{"formula": "isolated Mo adatom on Cu(111) with 25% Mg in the top layer", "xc": "r²SCAN+rVV10", "remark": "this method missed its lab check on metal adatoms; the added element's arrangement is assumed", "adsorption energy from the free atom (negative if bound) [eV]": -2.728}
{"formula": "isolated Ru adatom on a pseudomorphic Mo monolayer on Ta(110)", "xc": "RPBE", "remark": "the same calculation in r2SCAN+rVV10 missed its lab check on metal adatoms; the added element's arrangement is assumed", "adsorption energy from the free atom (negative if bound) [eV]": -5.604}
{"formula": "single F adatom on clean GaN(10-10)", "xc": "rev-vdW-DF2", "remark": "not checked against measurements", "adsorption energy from the free atom (negative if bound) [eV]": -3.879}
{"formula": "lone H adatom on Ti-terminated TiN(111) with nothing else adsorbed", "xc": "rev-vdW-DF2", "remark": "not checked against measurements; the program warned about an electronic state", "adsorption energy from the free atom (negative if bound) [eV]": -3.778}
{"formula": "Pt/Rh(100) (single adatom)", "xc": "RPBE", "remark": "the same calculation in r2SCAN+rVV10 missed its lab check on metal adatoms", "adsorption energy from the free atom (negative if bound) [eV]": -4.664}
{"formula": "single Rh adatom on bare C54-TiSi2(001)", "xc": "r²SCAN+rVV10", "remark": "this method missed its lab check on metal adatoms; the adatom is metastable, as it's lower once it enters or rearranges the surface; the thin slab distorts; the surface is metastable, as it has a lower form", "adsorption energy from the free atom (negative if bound) [eV]": -6.342}
{"formula": "single Rh adatom on clean GaAs(110)", "xc": "HSE06+D3(BJ)//r²SCAN+rVV10", "remark": "the same calculation in r2SCAN+rVV10 missed its lab check on metal adatoms; it lies within the top layers, so is no ordinary adatom", "adsorption energy from the free atom (negative if bound) [eV]": -4.177}
{"formula": "single Cu adatom on clean InAs(110)", "xc": "DFT-PBEsol", "remark": "the same calculation in r2SCAN+rVV10 missed its lab check on metal adatoms; the adatom is metastable, as it's lower once it enters or rearranges the surface", "adsorption energy from the free atom (negative if bound) [eV]": -2.580}
{"formula": "isolated ruthenium adatom on a two-layer pseudomorphic ruthenium film on the (111) surface of platinum", "xc": "DFT-PBEsol", "remark": "the same calculation in r2SCAN+rVV10 missed its lab check on metal adatoms; the added element's arrangement is assumed", "adsorption energy from the free atom (negative if bound) [eV]": -6.367}
{"formula": "a single Re adatom on W(110)", "xc": "r²SCAN+rVV10", "remark": "this method missed its lab check on metal adatoms", "adsorption energy from the free atom (negative if bound) [eV]": -7.051}
{"formula": "isolated Cu adatom on a pseudomorphic Mo monolayer on Ru(0001)", "xc": "DFT-PBEsol", "remark": "the same calculation in r2SCAN+rVV10 missed its lab check on metal adatoms; the added element's arrangement is assumed", "adsorption energy from the free atom (negative if bound) [eV]": -3.872}
{"formula": "Co/Mo(110) (single adatom)", "xc": "r²SCAN+rVV10", "remark": "this method missed its lab check on metal adatoms; functionals disagree on its spin", "adsorption energy from the free atom (negative if bound) [eV]": -4.222}
{"formula": "adsorbed Cu monomer on S-modified Co(0001) (¼ ML S)", "xc": "r²SCAN+rVV10", "remark": "this method missed its lab check on metal adatoms; the added element's arrangement is assumed", "adsorption energy from the free atom (negative if bound) [eV]": -3.890}
{"formula": "a single Ru adatom on Si(111), with one F on each top Si atom", "xc": "rev-vdW-DF2", "remark": "the same calculation in r2SCAN+rVV10 missed its lab check on metal adatoms; it lies within the top layers, so is no ordinary adatom; an idealized termination", "adsorption energy from the free atom (negative if bound) [eV]": -5.031}
{"formula": "a single Si adatom on Al(111)", "xc": "r²SCAN+rVV10", "remark": "not checked against measurements", "adsorption energy from the free atom (negative if bound) [eV]": -4.110}
{"formula": "one molybdenum adatom on a 1×1 commensurate platinum overlayer two atomic layers thick on Ir(111)", "xc": "r²SCAN+rVV10", "remark": "this method missed its lab check on metal adatoms; functionals disagree on its spin; the added element's arrangement is assumed", "adsorption energy from the free atom (negative if bound) [eV]": -3.898}
{"formula": "single Ru adatom on clean InP(110)", "xc": "rev-vdW-DF2", "remark": "the same calculation in r2SCAN+rVV10 missed its lab check on metal adatoms; the adatom is metastable, as it's lower once it enters or rearranges the surface; it lies within the top layers, so is no ordinary adatom", "adsorption energy from the free atom (negative if bound) [eV]": -4.523}
{"formula": "a single Ir adatom on bare TaC(100)", "xc": "RPBE", "remark": "the same calculation in r2SCAN+rVV10 missed its lab check on metal adatoms", "adsorption energy from the free atom (negative if bound) [eV]": -5.004}
{"formula": "W/Re(0001) (single adatom)", "xc": "RPBE", "remark": "the same calculation in r2SCAN+rVV10 missed its lab check on metal adatoms", "adsorption energy from the free atom (negative if bound) [eV]": -5.949}
{"formula": "a single Os adatom on Os(0001)", "xc": "DFT-PBEsol", "remark": "the same calculation in r2SCAN+rVV10 missed its lab check on metal adatoms", "adsorption energy from the free atom (negative if bound) [eV]": -7.595}
{"formula": "single F adatom supported on a MoS2 monolayer sheet", "xc": "r²SCAN+rVV10", "remark": "not checked against measurements", "adsorption energy from the free atom (negative if bound) [eV]": -1.388}